First-principles data

Crystal & System & Method & Remark & Stable charge with the Fermi level at the VBM of 4H-SiC [e] & Stable charge with the Fermi level at the CBM of 4H-SiC [e] \\
\hline
P on Si's site with added H near the interface of nitrided SiO2 on the polar faces of 4H-SiC & 0.7 Å inside 4H-SiC at interface 1 with nitrided SiO$_{2}$ (Si face, (0001)) & TASK & one site in one model; shallow levels aren't counted & 2 & 0.00 \\